First-principles data

Compound	Space group	System	Theory	Remark	E$_{vac}$ − E$_{F}$ [eV]
CrFe2Pd8	C2/m	(001) surface, 11.6 Å film	r2SCAN meta-GGA	not the ground state	4.42
CaCoMnGe2	I-4m2	(100) surface, 5.9 Å film	HSEsol	doubtful	3.74
(110)-oriented Sn$_{4}$Ni$_{2}$Co surface	C2/m	11.3-Å-thick slab	r2SCAN meta-GGA	-	4.53
TaNb4	I4/m	(001) surface, 9.8 Å film	r2SCAN meta-GGA	-	3.53
(110)-oriented RhTa$_{8}$ surface	I4/mmm	13.6-Å-thick slab	r2SCAN meta-GGA	-	4.84
(001)-oriented RhMg$_{2}$Sr surface	Cmcm	4.0-Å-thick slab	r2SCAN meta-GGA	doubtful	3.38
(001)-oriented Ni$_{7}$Nb$_{2}$ surface	C2/m	5.9-Å-thick slab	r2SCAN meta-GGA	-	5.05
(100)-oriented Al$_{4}$Cu$_{3}$Ir$_{4}$Mo surface	C2	8.1-Å-thick slab	vdW-DF	-	4.47